Simulation summary

Calculations on gaseous MgCl(SH)⁺ (doublet, cation of: chloro(sulfanyl)magnesium) with ωB97X-D3(BJ) yield a harmonic frequency ω_1 (of 6 modes, lowest first) of 49 cm-1, a harmonic frequency ω_2 (of 6 modes, lowest first) of 53 cm-1, a harmonic frequency ω_3 (of 6 modes, lowest first) of 247 cm-1, a harmonic frequency ω_4 (of 6 modes, lowest first) of 545 cm-1, a harmonic frequency ω_5 (of 6 modes, lowest first) of 591 cm-1 and a harmonic frequency ω_6 (of 6 modes, lowest first) of 2683 cm-1.
Calculations on the band of the skeletal bend at Mo bonded to five C and O (mixed with the skeletal bend at C bonded to Mo and O; skeletal bend at O bonded to C and Hf; the 2nd highest in wavenumber of 3 such; 2 modes per cell) at the reacting site after the step Mo(CO)6 → Mo(CO)5* + CO on hydroxylated m-HfO2(-111) (2.3 terminal OH and 2.3 μ-OH per nm²) (computational cell 1.3 nm² in area) with r2SCAN+rVV10 (remark: such values missed their lab check in r2SCAN+rVV10; the product may have lower forms) yield an intensity-weighted band centre (harmonic) of 613 cm-1 and a harmonic frequency with H replaced by D of 613 cm-1.
With PBEsol, we obtain for the band of the antisymmetric Ge-H stretch of GeH3 bonded to Ge (2 modes per cell) at the reacting site after the step GeH4(g) → GeH3* + H* (at neighbouring atoms of two dimers in one row (bare Si and bare Ge)) on clean, 2×1-reconstructed (001) face of silicon (computational cell 2.4 nm² in area) (remark: the product may have lower forms) an intensity-weighted band centre (harmonic) of 2099 cm-1.
Calculations on gaseous IrFCl⁺ (quintet, cation of: chlorofluoroiridium) with ωB97X-D3(BJ) yield a harmonic frequency ω_1 (of 4 modes, lowest first) of 82 cm-1, a harmonic frequency ω_2 (of 4 modes, lowest first) of 84 cm-1, a harmonic frequency ω_3 (of 4 modes, lowest first) of 492 cm-1 and a harmonic frequency ω_4 (of 4 modes, lowest first) of 742 cm-1.
With rev-vdW-DF2, we obtain for the band of the O-H stretch of hydrogen-bonded OH bonded to Si (one mode per cell) at the reacting site after the step Mo(CO)6 → Mo(CO)5* + CO on hydroxylated (101) face of α-cristobalite SiO2 with 4.9 OH nm⁻² present as single silanols (computational cell 1.6 nm² in area) (remark: such values missed their lab check in r2SCAN+rVV10; the product may have lower forms) a harmonic normal-mode frequency of 3568 cm-1.
With HSE06 at r2SCAN's lattice, we obtain for S on N's site next to interstitial N in wurtzite GaN [P63mc] (charge 0, Cs symmetry, local vibrational mode: the 3rd highest of 4, an asymmetric Ga-S-Ga stretch, in a phonon gap) (remark: its lab check passed, but had no case like this) a mode frequency (harmonic) of 522 cm-1.
With r²SCAN, we obtain for a nitrogen vacancy defect next to carbon at the silicon position in β-silicon nitride [P6_3/m] (charge +1, Cs symmetry, local vibrational mode: the highest of 2, mainly a stretch of N-C) a mode frequency (harmonic) of 1290 cm-1, a harmonic frequency with ¹³C substituted for ¹²C at the defect C atom of 1259 cm-1 and a harmonic vibrational frequency with one ¹⁴N atom 1.38 Å from the defect's C replaced by ¹⁵N of 1280 cm-1.
With HSE06 at r2SCAN's lattice, we obtain for nitrogen at the oxygen position in ZnO (zinc oxide) (charge -1, C3v symmetry, local vibrational mode: the 2nd highest of 3, mainly a stretch of Zn-N) (remark: its lab check passed, but had no case like this) a mode frequency (harmonic) of 636 cm-1.
Calculations on interstitial H in β-Ga2O3 [C2/m] (charge +1, Cs symmetry, local vibrational mode: the 2nd highest of 3, a bend or wag of H across its bond to O) with HSE06 at r2SCAN's lattice yield a mode frequency (harmonic) of 1423 cm-1.
Calculations on a vacancy of In next to interstitial H in bixbyite In2O3 [Ia-3] (charge -2, C1 symmetry, local vibrational mode: the 3rd highest of 3, a bend or wag of H across its bond to O) with PBEsol at r2SCAN's lattice yield a mode frequency (harmonic) of 845 cm-1.
With HSE06 at r2SCAN's lattice, we obtain for a carbon interstitial next to boron at the silicon position in 4H-silicon carbide (4H polytype, charge 0, Cs symmetry, local vibrational mode: the 2nd highest of 5) a mode frequency (harmonic) of 1063 cm-1.
Calculations on a hydrogen interstitial defect next to antisite zinc on the gallium sublattice in InGaZnO4 (IGZO) [P2/m] (Ga and Zn ordered in rows, charge 0, Cs symmetry, local vibrational mode: the highest of 3, mainly a stretch of O-H) with HSE06 at r2SCAN's lattice (remark: rough, as the stretch pulls hard on its neighbours) yield a mode frequency (harmonic) of 3648 cm-1.
With ωB97X-D3(BJ), we obtain for gaseous HNSi (name: iminosilylene) a harmonic frequency ω_1 (of 4 modes, lowest first) of 563 cm-1, a harmonic frequency ω_2 (of 4 modes, lowest first) of 564 cm-1, a harmonic frequency ω_3 (of 4 modes, lowest first) of 1282 cm-1 and a harmonic frequency ω_4 (of 4 modes, lowest first) of 3785 cm-1.
Calculations on the band of the symmetric Si-N stretch of NH bonded to two Si (one mode per cell) on amorphous Si2N2O at surface coverages of 1.7 nm⁻² for NH2, 3.4 nm⁻² for OH and 3.4 nm⁻² for NH (computational cell 1.2 nm² in area) with rev-vdW-DF2 (remark: such values missed their lab check in r2SCAN+rVV10; one small patch, and a learned potential made the glass; less sure, as it couples to atoms that were held) yield a harmonic normal-mode frequency of 781 cm-1.
Calculations on a hydrogen interstitial defect next to gallium at the aluminum position in α-alumina (charge +1, C1 symmetry, local vibrational mode: the highest of 3, mainly a stretch of O-H) with HSE06 at r2SCAN's lattice (remark: rough, as the stretch pulls hard on its neighbours) yield a mode frequency (harmonic) of 3282 cm-1.
Calculations on a hydrogen interstitial defect next to a carbon interstitial in cubic diamond (carbon) (charge +1, Cs symmetry, local vibrational mode: the highest of 6 found about its light atoms, mainly a stretch of C-H) with PBEsol at r2SCAN's lattice yield a mode frequency (harmonic) of 3649 cm-1.